DFT results

Crystal & Symmetry & Case & Functional & Remark & Energy of formation [eV] \\
\hline
BaMgSi & Pnma & neutral Mg$_\text{Ba}$ center, 24-atom cell, from the pure elements & SevenNet-l3i5 (machine-learned potential) & - & 1.2 \\
PdNiGe & P4/nmm & neutral Ge$_\text{Pd}$ center, 24-atom cell, from the pure elements & DFT (PBEsol) & - & 2.4 \\
GeSi$_{3}$C$_{3}$Sn & C2 & neutral V$_\text{C}$ center (site 4 of 4), 32-atom cell, from the pure elements & DFT (PBEsol) & - & 2.2 \\
ScRhGaAl4 & P4/mmm & neutral Rh vacancy, 28-atom cell, from the pure elements & DFT (r2SCAN) & - & 3.9 \\
NbMoSe$_{4}$ & - & neutral V$_\text{Se}$ center (next to 2 Mo and 1 Nb) in a sheet, 36-atom cell, from the pure elements & rMS-RPBEl & doubtful: it includes the strain energy of another functional's geometry & 2.3 \\
CaPt$_{2}$B$_{2}$C & I4/mmm & neutral V$_\text{C}$ center, 30-atom cell, from the pure elements & PET-OMat-S (machine-learned potential) & - & 1.2 \\
HfSn3S6Se2 & C2/m & neutral S-on-Se antisite, 24-atom cell, from the pure elements & hybrid DFT (HSE06) & doubtful: it includes the strain energy of another functional's geometry & -0.1 \\
Au$_{4}$In$_{2}$Sb & P2$_{1}$/m & neutral V$_\text{In}$ center (6-fold site), 28-atom cell, from the pure elements & hybrid DFT (HSE06) & doubtful: it includes the strain energy of another functional's geometry & 0.8 \\
YGeBi & Cmcm & neutral V$_\text{Y}$ center, 30-atom cell, from the pure elements & PET-OMAD-S (machine-learned potential) & - & 3.4 \\
PbCd3Se2Te2 & Pm & neutral Se interstitial, 32-atom cell, from the pure elements & vdW-DF-cx & doubtful: it includes the strain energy of another functional's geometry & 0.5 \\
Zr$_{3}$MoC$_{2}$N$_{2}$ & P1 & neutral Zr$_\text{Mo}$ center, 32-atom cell, from the pure elements & DFT (r2SCAN) & - & -3.0 \\
ordered Hf$_{0.8}$Ti$_{0.2}$S$_{2}$ & P-3m1 & neutral V$_\text{S}$ center (site 2 of 5), 45-atom cell, from the pure elements & MACE-MPA-0+D3(BJ) (machine-learned potential) & - & 1.8 \\
NiAgS$_{4}$ & P2/c & neutral Ni$_\text{Ag}$ center, 24-atom cell, from the pure elements & DFT (PBEsol) & - & -0.2 \\
Ti$_{4}$Cu$_{3}$O$_{12}$ & Im-3 & neutral V$_\text{Cu}$ center, 38-atom cell, from the pure elements & DFT (r2SCAN) & - & 3.4 \\
Ta$_{2}$W$_{2}$SSe$_{7}$ & Pm & neutral V$_\text{Se}$ center (site 7 of 7), 24-atom cell, from the pure elements & BEEF-vdW & doubtful: it includes the strain energy of another functional's geometry & 3.0 \\
Ba$_{4}$PbSn$_{3}$O$_{12}$ & Im-3m & neutral Li$_\text{i}$ center, 40-atom cell, from the pure elements & PET-MAD-S 1.6 (machine-learned potential) & - & -1.0 \\
Ba3Au2Zn2As4 & P-3m1 & neutral Ba vacancy (next to 6 As and 6 Au), 33-atom cell, from the pure elements & AM05 & doubtful: it includes the strain energy of another functional's geometry & 4.4 \\
Zr2TiNb3N6 & P3m1 & neutral Ti-on-Nb antisite (site 2 of 3), 48-atom cell, from the pure elements & DFT (PBEsol) & - & -0.8 \\
Y$_{4}$ScSe$_{7}$ & Cm & neutral V$_\text{Y}$ center (site 2 of 4), 36-atom cell, from the pure elements & DFT (LDA) & doubtful: it includes the strain energy of another functional's geometry & 3.5 \\
Mo$_{4}$SSe$_{5}$Te$_{2}$ & P1 & neutral S$_\text{Mo}$ center (site 1 of 4), 24-atom cell, from the pure elements & MS-B86bl & doubtful: it includes the strain energy of another functional's geometry & 5.1 \\
Au$_{4}$In$_{4}$Bi$_{3}$Sb & Cm & neutral V$_\text{Au}$ center (next to 4 Bi, 3 In and 1 Sb), 36-atom cell, from the pure elements & PET-OMat-S (machine-learned potential) & - & 0.6 \\
YAg6Al4 & P-6m2 & neutral H interstitial, 33-atom cell, from the pure elements & DFT (LDA) & doubtful: it includes the strain energy of another functional's geometry & 0.1 \\
ordered Sr$_{0.5}$Ca$_{0.5}$Ga$_{2}$ & F-43m & neutral V$_\text{Ca}$ center, 48-atom cell, from the pure elements & mBEEF & doubtful: it includes the strain energy of another functional's geometry & 1.1 \\
pinchite (Hg$_{5}$O$_{4}$Cl$_{2}$) & - & neutral O$_\text{i}$ center, 44-atom cell, from the pure elements & DFT (PBEsol) & - & 1.2 \\